Calculated properties

PbFCl-type europium(II) fluoride bromide [P4/nmm]
functional: DFT (r2SCAN)
calculated bandgap energy: 1.24 eV

MgV$_4$O$_8$ [C2]
functional: r²SCAN+U
magnetic moment: 0.00 μ_B/atom

Hg2GaBr [P21/m]
functional: r²SCAN+rVV10
unscreened intraband plasma energy: 3.19 eV
smallest eigenvalue of the unscreened plasma frequency tensor: 1.72 eV
lowest volume plasmon energy E$_p$: 1.10 eV
optical transparency window width ΔE above the plasmon: 0.30 eV
percentage of solar radiation absorbed by an opaque slab: 56 %
light transmittance τ$_v$ of a 10 nm layer: 20 %

CsCeCuI$_6$ [C2]
functional: r²SCAN+rVV10
Cu–I nearest-neighbor distance: 2.55 Å
Ce–I nearest-neighbor distance: 3.00 Å
Cs–I nearest-neighbor distance: 3.72 Å